Calculated properties

S substituting for Br in Cd2Cl3Br (P3m1) (1 in 4) was studied in DFT-LDA, where its total magnetization of the cell equals 0.998 μB and its maximum site-projected spin moment equals 0.355 μB.

Within r²SCAN+rVV10, a neutral interstitial Li atom in rhombohedral Sc$_2$GaAlO$_6$ (R3) (40-site supercell) is found to have a computed max. energy gap near E$_F$ of 5.066 eV and a computed occupied-unoccupied gap of 0.000 eV.